orthorhombic Sc6NiPt5 (Cmmm)
functional: r2SCAN
CIE 1976 lightness: 75
a*: 0.00
b*: 32
C* value in CIELAB color space: 32

Cs(NH3)OH (P21/c)
functional: r2SCAN+rVV10
me*: 0.42 mₑ

cubic AgPd5Se8 (F-43m)
functional: r2SCAN
Ag 4d PDOS at EF (states/eV/Ag atom): 0.089
Pd 4d PDOS at EF (states/eV/Pd atom): 0.43
Se 4p PDOS at EF (states/eV/Se atom): 0.42

monoclinic La8AgAu2 (C2/m)
functional: r2SCAN
density of states at the Fermi level with spin-orbit coupling: 0.87 per eV per atom

CeIrAl4Si2 (P4/mmm)
functional: r2SCAN
Ce 5d PDOS at EF (states/eV/Ce atom): 0.30
Ce 4f PDOS at EF (states/eV/Ce atom): 0.92
Ir 5d PDOS at EF (states/eV/Ir atom): 0.056
Al 3p PDOS at EF (states/eV/Al atom): 0.14
Si 3p PDOS at EF (states/eV/Si atom): 0.15

CaCuSbSe3 (P21/m)
functional: r2SCAN
E_form: -0.9 eV/atom

tetragonal CaCu6As2 (P4/mmm)
functional: r2SCAN
size of the As NMR quadrupolar coupling CQ: 114 MHz
highest NQR transition frequency for As: 57.2 MHz

hexagonal Pa2ZnSi3 (P-6m2)
functional: r2SCAN
ε2^inter(0.5 eV): 99
ε2^inter(0.75 eV): 55
ε2^inter(1 eV): 32
ε2^inter(1.25 eV): 20
ε2^inter(1.5 eV): 17
ε2^inter(2 eV): 18

tetragonal CaPd4Pt2 (I4/mmm)
functional: r2SCAN
size of the Pd NMR quadrupolar coupling CQ: 65.9 MHz
highest NQR transition frequency for Pd: 18.2 MHz

Na4FeCl6F (F-43m)
functional: r2SCAN+U+rVV10
E_form: -1.8 eV/atom

monoclinic C8H16N2O2 (P2_1/c)
functional: r2SCAN+rVV10
44 component of the elastic stiffness tensor in Voigt notation: 9.3 GPa
55 component of the elastic stiffness tensor in Voigt notation: 4.8 GPa
66 component of the elastic stiffness tensor in Voigt notation: 3.6 GPa
15 component of the elastic stiffness tensor in Voigt notation: 0.4 GPa
25 component of the elastic stiffness tensor in Voigt notation: -1.6 GPa
35 component of the elastic stiffness tensor in Voigt notation: 1.2 GPa

tetragonal Ru4Ir5Zn (P4/mmm)
functional: r2SCAN
shear modulus: 187 GPa
tensile modulus: 467 GPa
Poisson's ratio σ: 0.25
D_calc: 17.1 g cm⁻³
incompressibility K: 313 GPa
universal elastic anisotropy index: 0.19

cubic Rb2NaWF6 (Fm-3m)
functional: r2SCAN+U
mean atoms-in-molecules (AIM) charge on Rb: 0.91 e
mean atoms-in-molecules (AIM) charge on Na: 0.91 e
mean atoms-in-molecules (AIM) charge on W: 2.18 e
mean atoms-in-molecules (AIM) charge on F: -0.82 e

tetragonal TaZn2In (P4/mmm)
functional: r2SCAN
ε2^inter(3 eV): 13
ε2^inter(5 eV): 16

C38H32As2 (C2)
functional: r2SCAN + spin-orbit coupling
r²SCAN bandgap including SOC: 3.70 eV

hexagonal Y10PtAl3 (P6_3/mmc)
functional: r2SCAN
cell volume per atom: 28 Å³ per atom

ScHfRh2 (P4/mmm)
functional: r2SCAN
resistivity–mean free path product along the worst axis: 9.25 ×10⁻¹⁶ Ω m²

tetragonal MnRh2O6 (P4_2/mnm)
functional: r2SCAN+U
mean Bader atomic volume of manganese: 6.8 Å3
mean Bader atomic volume of rhodium: 10.5 Å3
mean Bader atomic volume of oxygen: 10.4 Å3

monoclinic Rb2ZrCl8 (C2/m)
functional: HSE06
calculated minimum vertical gap between the valence and conduction bands: 4.19 eV
calculated band gap in the presence of spin-orbit coupling: 4.17 eV

BaSrAuSb (F-43m)
functional: r2SCAN+rVV10
me*: 0.18 mₑ

cubic SrCaInSn (F-43m)
functional: r2SCAN
Sr 4d PDOS at EF (states/eV/Sr atom): 0.40
Ca 3d PDOS at EF (states/eV/Ca atom): 0.35
In 5s PDOS at EF (states/eV/In atom): 0.039
In 5p PDOS at EF (states/eV/In atom): 1.04
Sn 5s PDOS at EF (states/eV/Sn atom): 0.089
Sn 5p PDOS at EF (states/eV/Sn atom): 0.31

Li3SrVN3 (R-3)
functional: r2SCAN
number of 3d electrons per vanadium atom in filled states: 3.4
occupied V 3d band centre relative to the VBM: -2.01 eV
number of 2p electrons per nitrogen atom in filled states: 4.5
occupied N 2p band centre relative to the VBM: -1.86 eV

orthorhombic SrThBr6 (Pmma)
functional: r2SCAN+rVV10
m*h,a: 1.6 mₑ
hole effective mass along b: 2.4 mₑ
effective mass of holes in the c direction: 10 mₑ

monoclinic NaLi2SiF8 (P2/m)
functional: r2SCAN
me*: 5.10 mₑ

V2CrPd6 (Fmmm)
functional: r2SCAN
resistivity–mean free path product along the worst axis: 37.0 ×10⁻¹⁶ Ω m²

cubic SrIrAs (P2_13)
functional: r2SCAN
volume-normalized absorption cross section of a small nanosphere in water (400–700 nm): 16 μm²/μm³
volume-normalized absorption cross section of a small nanosphere in water (700–1350 nm): 6.7 μm²/μm³

orthorhombic C10H10Cl5FeN2 (Ama2)
functional: r2SCAN+rVV10
number of 2p electrons per nitrogen atom in filled states: 3.2
occupied N 2p band centre relative to the VBM: -6.96 eV
number of 1s electrons per hydrogen atom in filled states: 0.6
occupied H 1s band centre relative to the VBM: -6.46 eV
number of 3d electrons per iron atom in filled states: 5.9
occupied Fe 3d band centre relative to the VBM: -3.98 eV

tetragonal Ti4TaAl3 (P4/mmm)
functional: r2SCAN
resistivity–mean free path product along the worst axis: 44.2 ×10⁻¹⁶ Ω m²

trigonal MgMnPtO6 (P-31c)
functional: r2SCAN
shear modulus: 106 GPa
tensile modulus: 271 GPa
Poisson's ratio σ: 0.28
D_calc: 7.00 g cm⁻³
incompressibility K: 201 GPa
universal elastic anisotropy index: 0.45

orthorhombic Mg6RhBi2 (Immm)
functional: r2SCAN+rVV10
real part of the dielectric constant at a wavelength of 633 nm: 10
Im(ε) at 633 nm: 9.7

Ba(BrO3)2·H2O (C2/c)
functional: r2SCAN
number of 2p electrons per oxygen atom in filled states: 4.8
occupied O 2p band centre relative to the VBM: -2.06 eV

CaIrBO5 (P-1)
functional: HSE06
calculated electronic band gap: 0.8 eV